Calculated properties

With HISS, we obtain for a single O vacancy in the near-interface region of an amorphous Al₂O₃/(2̄01)-oriented β-Ga₂O₃ structure (distance to interface 2 = 5.4 Å, in a-Al₂O₃, Al coordination number 3) (remark: one site in one model; one charge is only metastable; not converged with the cell's size; a lower structure may be missing; the same calculation in HSE06 missed its lab check) a transition level above valence band of β-Ga2O3 (+2/+1) of 5.65 eV.